DFT results

Si(100)-(2×1), with one OH and one H on each dimer, and every OH on the same side of the row, etch step (*Si)2(*SiH)Si(OH) + HF(g) → (*Si)2SiF(OH) + *SiH2 (HF breaking the Si-Si dimer bond), 1.18 nm² cell
functional: ωB97M-V//r2SCAN+rVV10
remark: not checked against measurements
adsorption energy before reaction (negative if bound): -0.66 eV
ΔE_rxn (separated reactants → product): -1.58 eV

fluorine-covered α-cristobalite SiO2(101) at 4.9 F atoms/nm², etch step (*O)3SiF + FNO(g) → (*O)2SiF2 + *ONO (FNO breaking the Si-O back bond), 1.63 nm² surface cell
functional: HSE06-D3(BJ)//r2SCAN+rVV10
remark: not checked against measurements
reactant adsorption energy (negative if bound): -0.17 eV
ΔE (separated reactants → product): 0.44 eV
ΔE_rxn (separated reactants → product, best site found): 0.37 eV

Ge(111), with one H on each top Ge atom, etch step (*Ge)2GeF2 + HF(g) → (*Ge)GeF3 + *GeH (HF breaking the Ge-Ge back bond; once the site has reacted with 1 HF), 1.25 nm² cell
functional: RPBE//r2SCAN+rVV10
remark: not checked against measurements
reactant adsorption energy (negative if bound): -0.17 eV
ΔE (separated reactants → product): 0.26 eV

β-Si3N4(0001) with 6.0 NH2 and 6.0 NH per nm², reaction N-SiH(NMe2)2* + H → N-SiH(NMe2)* + HNMe2 (ligand's removal by a hydrogen atom; following N-H* + SiH(NMe2)3 → N-SiH(NMe2)2* + HNMe2; the grafted Si is bonded to one NH of the surface), 1.50 nm² cell
functional: rev-vdW-DF2//r2SCAN+rVV10
remark: not checked against measurements
adsorption energy before reaction (negative if bound): -0.28 eV
net reaction energy including product desorption, from separated reactants to separated products: -0.15 eV

H-covered Si0.5Ge0.5(001)-2×1, strained to the lattice of Si (−2.0%), reaction Si3H8(g) + H* → SiH3* + Si2H6(g) (exchange with a surface group; the molecule's Si atom gives one of its own H atoms to the leaving group, and takes the surface's) at a surface Si atom, 2.36 nm² cell
functional: r2SCAN+rVV10
remark: not checked against measurements; one random arrangement of the alloy
adsorption energy before reaction (negative if bound): -0.44 eV
net reaction energy including product desorption, from separated reactants to separated products: -0.24 eV
product-complex energy relative to the separated reactants (products adsorbed, not yet desorbed): -0.44 eV
desorption energy of the gaseous product: 0.20 eV

AlN(10-10) with Al-NH2 and N-H surface groups, one on each top Al and N atom, reaction N-H* + TiCl4 → N-TiCl3* + HCl (first ligand exchange), 0.93 nm² surface cell
functional: HSE06-D3(BJ)//r2SCAN+rVV10
remark: not checked against measurements
adsorption energy before reaction (negative if bound): -1.90 eV

H-covered 4H-SiC(000-1) with bilayer steps, reaction CH4(g) + H* → CH3* + H2(g) (exchange with a surface group; the two bonds swap partners) at a surface Si atom at a step's edge, 2.62 nm² cell
functional: ωB97M-V//r2SCAN+rVV10 with a CCSD(T) cluster correction
remark: not checked against measurements
adsorption energy before reaction (negative if bound): -0.18 eV
net reaction energy including product desorption, from separated reactants to separated products: 0.36 eV
product-complex energy relative to the separated reactants (products adsorbed, not yet desorbed): 0.30 eV
desorption energy of the gaseous product: 0.06 eV

HfO2(-111) (monoclinic, chlorinated surface, 9.2 Cl/nm²), ligand transfer Cl* + HCOOH → HCOO* + HCl, which hands HCOO to a top Hf atom (originally bonded to 4 O and 3 Cl), 1.31 nm² surface cell
functional: RPBE//r2SCAN+rVV10
remark: not checked against measurements; includes the strain of a crowded layer
adsorption energy before reaction (negative if bound): 0.39 eV